Simulation summary

Al2InN3 in P-3m1, (10-10) surface, 13.1 Å film; PBE+D3(BJ) (remark: doubtful: it includes the strain energy of another functional's geometry); surface formation energy 3.27 J/m²
CdZnS2 in R3m, (11-20) surface, 3.9 Å film; PET-OMAD-S (machine-learned potential); surface formation energy 0.35 J/m²
(010)-oriented SiO2 surface in Pna2_1, #33, 7.1 Å thick film; DFT (PBE); surface formation energy 1.87 J/m²; vs experiment: SiO2 (phase not stated): mean surface energy 0.287 J/m² (surface free energy in vacuo)
(001)-oriented Co surface in Fm-3m, #225, 8.7 Å thick film; DFT (PBE) (remark: doubtful: it includes the strain energy of another functional's geometry); surface formation energy 2.51 J/m²; vs experiment: Co (Fm-3m): mean surface energy 1.95 J/m² (solid at melting point)
(0001)-oriented quartz-type GeO2 surface, 11.5 Å thick film; PW91; surface formation energy 0.60 J/m²
(11-20)-oriented AlCu surface in P-6m2, #187, 8.4 Å thick film; DFT (PBEsol) (remark: doubtful: it includes the strain energy of another functional's geometry); surface formation energy 1.26 J/m²
MnP-type NiSi in Pnma, (100) surface, 15.3 Å film; DFT (PBE); surface formation energy 2.15 J/m²
LaNi2Ge2 in I4/mmm, (100) surface, 4.2 Å film; DFT (PBEsol); surface formation energy 1.39 J/m²
(0001)-oriented Co2Ni surface in P-3m1, #164, 18.0 Å thick film; vdW-DF2 (remark: doubtful: it includes the strain energy of another functional's geometry); surface formation energy 1.90 J/m²
Cd2HgS2Se in P3m1, (11-20) surface, 8.5 Å film; Stillinger-Weber (force field); surface formation energy 0.78 J/m²
(111)-oriented fcc Cu surface, 4.1 Å thick film; DFT (PBEsol); surface formation energy 1.59 J/m²; vs experiment: Cu (Fm-3m): mean surface energy 1.65 J/m²
(001)-oriented HfO2 surface in Pbca, #61, 15.1 Å thick film; r2SCAN meta-GGA; surface formation energy 1.97 J/m²
(100)-oriented ordered NiGe0.5Si0.5 surface in Pmn2_1, #31, 3.4 Å thick film; RPBE (remark: doubtful: it includes the strain energy of another functional's geometry); surface formation energy 1.31 J/m²
(11-20)-oriented InBP2 surface in P3m1, #156, 7.2 Å thick film; optB86b-vdW (remark: doubtful: it includes the strain energy of another functional's geometry); surface formation energy 0.24 J/m²
(11-20)-oriented MoSiC2 surface in P6_3mc, #186, 7.8 Å thick film; DFT-LDA (remark: doubtful: it includes the strain energy of another functional's geometry); surface formation energy 2.21 J/m²
(100)-oriented OsSnS surface in Pmn2_1, #31, 6.1 Å thick film; DFT (PBEsol); surface formation energy 1.52 J/m²